Crystal  Space group  Method  Formation energy per atom [eV/atom]
Ti2MoPd  P4/mmm  LDA  -0.47
MgCd<sub>3</sub>SeTe<sub>2</sub>S  Pm  r2SCAN+rVV10  -0.76